Computed values

Within r2SCAN+rVV10, dimethylamine on a pristine IrO2(110) surface (intact molecule, surface coverage 0.83 nm^-2) (remark: the thin slab distorts) is found to have a d_min(N_ads-Ir_surf) of 2.10 Å, a shortest H···O hydrogen-bond distance (adsorbate N-H donor) of 1.95 Å, a largest change in C-N bond length on adsorption of 0.027 Å, a largest change in N-H bond length on adsorption of 0.022 Å and a largest change in C-H bond length on adsorption of -0.011 Å.